DFT results

| Crystal | System | Theory | Remark | Monolayer thickness (from the uncoated surface's top atom to the molecules', not counting H) [Å] |
|---|---|---|---|---|
| bare Pt(111) surface | ordered monolayer of the thiol C12H23F3S (R-SH → RS* + ½ H2, R = 12,12,12-trifluorododecyl), 3.75 molecules per nm², 1 per cell | rev-vdW-DF2 | this kind of calculation missed its lab check | 13.5 |
| hydroxylated wurtzite ZnO(0001), with 5.6 bridging OH per nm² | ordered monolayer of the aminosilane C10H17NSi (O-H* + R-SiMe2(NMe2) → O-SiMe2R* + HNMe2, R = phenyl), 2.77 molecules per nm², 2 per cell | rev-vdW-DF2 | this kind of calculation missed its lab check; the polar slab has an unscreened field; includes a rearrangement of the surface | 5.3 |
| bare Re(0001) surface | ordered monolayer of the phosphonic acid C6H7O3P (R-PO(OH)2 → RPO3H* + ½ H2, R = phenyl), 4.36 molecules per nm², 2 per cell | rev-vdW-DF2 | this kind of calculation missed its lab check | 7.3 |
| bare CoSi2(111), ending in a Si-Co-Si trilayer | ordered monolayer of the thiol C6H6S (R-SH → RS* + ½ H2, R = phenyl), 4.1 molecules per nm², 2 per cell | rev-vdW-DF2 | this kind of calculation missed its lab check | 5.1 |
| bare Ir(111) surface | ordered monolayer of the thiol C11H25NS (R-SH → RS* + ½ H2, R = 11-aminoundecyl), 4.49 molecules per nm², 2 per cell | rev-vdW-DF2 | this kind of calculation missed its lab check | 13.8 |
| clean TiN(100) surface | ordered monolayer of the sulfonic acid C10H5F17O3S (R-SO3H → RSO3* + ½ H2, R = 1H,1H,2H,2H-perfluorodecyl), 3.2 molecules per nm², 2 per cell | rev-vdW-DF2 | this kind of calculation missed its lab check | 14.1 |
| bare Ag(111) surface | ordered monolayer of the alkyne C14H26 (R-C≡CH → RCC* + ½ H2, R = dodecyl), 4.63 molecules per nm², 1 per cell | rev-vdW-DF2 | this kind of calculation missed its lab check | 14.4 |
| bare RuAl(110) | ordered monolayer of the thiol C4H10S (R-SH → RS* + ½ H2, R = butyl), 3.19 molecules per nm², 2 per cell | rev-vdW-DF2 | this kind of calculation missed its lab check; r2SCAN+rVV10's magnetism here may be an artefact | 4.7 |
| clean MgO(100) surface | ordered monolayer of the alcohol C18H38O (R-OH → RO* + H*, R = octadecyl, H* on a surface anion), 3.79 molecules per nm², 1 per cell | rev-vdW-DF2 | this kind of calculation missed its lab check; protons moved, so the layer isn't quite the equation's product | 17.2 |
| bare GaN(10-10) | ordered monolayer of the sulfonic acid C4H10O3S (R-SO3H → RSO3* + H*, R = butyl, H* on a surface anion), 4.06 molecules per nm², 2 per cell | rev-vdW-DF2 | this kind of calculation missed its lab check | 7.2 |
| bare Ni(111) surface | ordered monolayer of the alcohol C8H18O (R-OH → RO* + ½ H2, R = octyl), 3.85 molecules per nm², 1 per cell | rev-vdW-DF2 | this kind of calculation missed its lab check | 8.4 |
| Ta-terminated (0001) face of θ-TaN | ordered monolayer of the phosphonic acid C8H19O3P (R-PO(OH)2 → RPO3H* + ½ H2, R = octyl), 4.48 molecules per nm², 1 per cell | rev-vdW-DF2 | this kind of calculation missed its lab check | 11.2 |